H-passivated Si(111) surface with one H bonded to each top-layer Si, band of the bend of SiH bonded to three Si (10 modes per cell) at the reacting site before the step Si-H* + Hf(NEtMe)4 → Si-Hf(NEtMe)3* + HNEtMe, simulation cell of 1.2 nm² | r²SCAN+rVV10 | harmonic wavenumber (intensity-weighted mean): 627 cm-1 | harmonic wavenumber with D in place of H: 467 cm-1
α-cristobalite SiO2(101) with a single-silanol density of 4.9 nm⁻², band of the bend of OH bonded to Si (mixed with the motion of the slab's own bonds; Si-O stretch of OH bonded to Si; 2 modes per cell) at the reacting site before the step O-H* + InMe3 → O-InMe2* + CH4, simulation cell of 1.6 nm² | r²SCAN+rVV10 (remark: such values missed their lab check in r2SCAN+rVV10) | harmonic wavenumber (intensity-weighted mean): 982 cm-1 | harmonic wavenumber with D in place of H: 770 cm-1